Crystal & System & Theory & Surface energy σ [J/m²] \\
\hline
hexagonal ZrO & (10$\bar{1}$0) surface plane, 7.6 Å film & PBEsol & 2.3 \\